Q: What does DFT (PBEsol) give for TiSrO3 in P4mm?
A: The theoretical density is 5.146 g/cm³, the a is 3.894 Å and the average distance from the Sr site to its 8 nearest neighbors is 2.736 Å.
As measured, TiSrO3 (Pm-3m) has a density of 5.13 g/cm³ (synthetic).

Task: estimate the DFT (PBE) result for γ-Co2SiO4 (+0.5% biaxial strain in the (001) plane).
Answer: theoretical density 5.112 g/cm³, average nearest-neighbor distance 1.787 Å, d_min(Si–first shell) 1.665 Å, maximum first-shell Si–neighbour separation r_max 1.665 Å and strain perpendicular to the (001) plane -0.470 %
When unstrained Co2SiO4 (γ (spinel), Fd-3m) is measured, the density is 5.173 g/cm³ (296 K, X-ray diffraction).

Q: What does DFT (PBE) give for W3HfC4 in P-43m?
A: The theoretical density is 11.87 g/cm³, the average nearest-neighbor distance is 2.051 Å, the a is 4.775 Å and the average distance from the W site to its 4 nearest neighbors is 2.033 Å.

Task: estimate the DFT (r2SCAN) result for PtIrW5Nb in Pmm2.
Answer: theoretical density 18.26 g/cm³, average nearest-neighbor distance 2.572 Å, a 5.035 Å, unit-cell parameter b 5.036 Å, lattice parameter c 5.019 Å and average distance from the W site to its 14 nearest neighbors 2.922 Å

Q: What does DFT (PBEsol) give for Sn2AlAu in P-3m1?
A: The theoretical density is 8.434 g/cm³, the average nearest-neighbor distance is 2.734 Å, the a is 4.504 Å, the lattice parameter c is 5.172 Å and the average distance from the Al site to its 8 nearest neighbors is 2.842 Å.

Task: estimate the DFT (LDA) result for RhAl3N in Pm-3m.
Answer: theoretical density 5.560 g/cm³, average nearest-neighbor distance 2.109 Å, a 3.895 Å and average distance from the Al site to its 2 nearest neighbors 1.948 Å

Task: estimate the DFT (LDA) result for Sc3LaC in Pm-3m.
Answer: theoretical density 4.814 g/cm³, average nearest-neighbor distance 2.501 Å, a 4.619 Å and average distance from the C site to its 6 nearest neighbors 2.310 Å

Task: estimate the DFT (PBE) result for Al2BiScO6 in R3.
Answer: theoretical density 5.942 g/cm³, average nearest-neighbor distance 1.978 Å, a 5.216 Å, lattice parameter c 14.37 Å and average distance from the Bi site to its 6 nearest neighbors 2.416 Å